First-principles data

BP (boron phosphide), slab cut parallel to the (110) plane, about 10 Å thick, with As for the outermost P by LAK => calculated smallest valence-to-conduction band gap at the same k-point 2.195 eV